Simulation summary

Q: What does PBE give for a (100)-oriented Pb2 Se3 Sn1 surface [Immm] (10.7 Å slab) (remark: doubtful: it includes the strain energy of another functional's geometry)?
A: The surface energy is 0.38 J m⁻².

Q: What does PET-OMat-S (machine-learned potential) give for the (10-10) surface of AuFeTe2 [P-3m1] (10.7 Å film)?
A: The surface energy is 0.27 J m⁻².

Task: estimate the r²SCAN+D3(BJ)-ATM result for As substituting for Te in a sheet of Y2Te2Se (1 in 14) (remark: doubtful).
Answer: work function φ 6.07 eV

Task: estimate the SevenNet-0+D3(BJ) (machine-learned potential) result for a neutral F interstitial in alpha-ZnAl2S4 (28-atom cell, μi = μi(pure element)).
Answer: ΔEf -1.23 eV

Q: What does HSE06 give for a (11-20)-oriented Mg1 O2 Zn1 surface [P3m1] (8.2 Å slab)?
A: The electron affinity χ is 3.19 eV.

Q: What does LDA give for the (010) surface of CoNiGe2 [Pmn21] (5.3 Å film)?
A: The density of states within about 0.2 eV of the Fermi energy is 1.076 states/eV per atom.

Task: estimate the HSE06 result for a (010)-oriented Ge3 Se1 Sn2 Te4 surface [Cm] (8.5 Å slab) (remark: doubtful: the k-mesh, or the interpolation on it, may be too coarse).
Answer: ionization potential 4.79 eV

Task: estimate the revPBE result for Bi1 P4 Sb1 Sn2 Sr4 [I4mm].
Answer: volume per atom 30.4 Å³ per atom

Task: estimate the HSE06@PBE result for a neutral Se vacancy in Mg2Zn2S3Se [P3m1] (32-atom cell).
Answer: computed largest gap near EF 2.334 eV and computed energy of the lowest unoccupied state relative to the highest occupied state 2.334 eV

Task: estimate the PBE result for C substituting for N (site 1 of 2) in β-Si3N4 [P63/m] (1 in 16).
Answer: total spin magnetic moment of the cell 1 μB and maximum atom-resolved spin moment 0.226 μB

Q: What does MACE-MPA-0 (machine-learned potential) give for a neutral S interstitial in Cd1 S4 Zn3 [P3m1] (32-atom cell, μi = μi(pure element))?
A: The ΔEf is 1.65 eV.

Task: estimate the PBEsol result for Ag1 Al1 Ga5 Hf4 Zn1 [P-1].
Answer: volume per atom 16.7 Å³ per atom

Q: What does HSE06+D3(BJ) give for a (001)-oriented B1 CsI surface (15.6 Å slab)?
A: The computed Eg is 4.82 eV.
When CsI (B2 (CsCl type), Pm-3m) is measured, the band gap is 6.4 eV (at zero pressure).

Task: estimate the PBEsol result for a neutral Sb-on-Fe antisite in Fe1 Sb2 [I4/mcm] (supercell of 24 atoms).
Answer: mean outward displacement of first-shell atoms from the defect site 0.180 Å and maximum host-atom displacement Δr_max 0.206 Å

Q: What does r2SCAN give for Ag substituting for Ca in anhydrite (CaSO4) [Cmcm] (1 in 8)?
A: The substitution energy E_sub is 8.80 eV.

Task: estimate the HSE06@PBE result for a (100)-oriented cotunnite-type BaH2 surface (9.9 Å slab).
Answer: electron affinity χ 1.65 eV

Task: estimate the PBE result for Cd5 Mg1 O6 [Cm].
Answer: volume per atom 16.0 Å³ per atom

Task: estimate the BLYP result for a neutral La vacancy in LaRh3B2 [P6/mmm] (36-atom cell, from the pure elements) (remark: doubtful: it includes the strain energy of another functional's geometry).
Answer: ΔEf 1.00 eV

Q: What does PBEsol give for a (001)-oriented epsilon-CoSi surface (8.8 Å slab)?
A: The surface energy is 2.26 J m⁻².

Task: estimate the optB86b-vdW result for a (001) film of MgO (about 10 Å thick, with Ge for the outermost Mg).
Answer: computed Eg (direct) 2.623 eV

Task: estimate the LDA result for Ga5AlSb6 [Pm].
Answer: volume per atom 27.9 Å³ per atom

Task: estimate the PBE+D3(BJ) result for a (11-20)-oriented C1 F1 K1 O3 Sr1 surface [P-6m2] (13.1 Å slab).
Answer: electron affinity χ 1.80 eV

Task: estimate the LDA result for a neutral Bi vacancy in Bi2 O2 Se1 [I4/mmm] (25-atom cell, μi = μi(pure element)) (remark: doubtful: it includes the strain energy of another functional's geometry).
Answer: ΔEf 5.25 eV

Task: estimate the PBE result for C3 Nb1 Ta2 [Immm].
Answer: density of states within about 0.2 eV of the Fermi energy 0.308 states/eV per atom